We ran DFT-HSE06 on an O vacancy in a stack of amorphous HfO2 between TiN(111) electrodes with 5.2 more O per nm² (3.6 Å from the electrode's outer plane at interface 1, in the amorphous HfO2, at a site bonded to 4 Hf, 8.6×10¹³ per cm²) (remark: one site in one model; includes a wider rearrangement of the stack; includes a false magnetism of the electrode; only its sign was checked against measurements) and found that its electron Schottky barrier shift (positive if the effective work function rises) is -0.04 eV.

When the H_O defect in a TiN(111)/orthorhombic Hf<sub>0.5</sub>Zr<sub>0.5</sub>O<sub>2</sub>/TiN(111) capacitor (0.9 Å from the electrode's outer plane at interface 1, at a site bonded to 3 Ti + 1 Zr, 6.3×10¹³ per cm²) is calculated with DFT-PBEsol (remark: one site in one model; the oxide holds a little charge at the Fermi level; only its sign was checked against measurements), the electron Schottky barrier shift (positive if the effective work function rises) is 0.02 eV.

When TiN(001)/m-ZrO<sub>2</sub>(010)/TiN(001) stack with an interstitial F (1.9 Å from the electrode's outer plane at interface 1, 9.2×10¹³ per cm²) is calculated with DFT-HSE06 (remark: one site in one model; the defect moves or rebonds away from this site; only its sign was checked against measurements), the electron Schottky barrier shift (positive if the effective work function rises) is 0.09 eV.